Simulation summary

Compound; System; Method; Remark; Mean length of the stretching bonds [Å]; Cartesian force constant between the bond's two atoms (along the bond) [eV/Å²]; Share of the named motion in the band [%]
amorphous SiO₂ surface carrying 4.1 × 10¹⁴ OH/cm²; "band of the antisymmetric C-H stretch of CH2 bonded to C and N (mixed with the symmetric C-H stretch of CH3 bonded to C; the higher in wavenumber of 2 such; one mode per cell) at the reacting site before the step (O)2Hf(NEtMe)2* + H2O → (O)2Hf(NEtMe)(OH)* + HNEtMe (earlier: Hf(NEtMe)4 binds at O-H and loses NEtMe as HNEtMe, then the grafted group loses NEtMe as HNEtMe to another O-H), cell area 1.5 nm²"; r2SCAN+rVV10; one small patch, and a learned potential made the glass; 1.098; 28.2; 70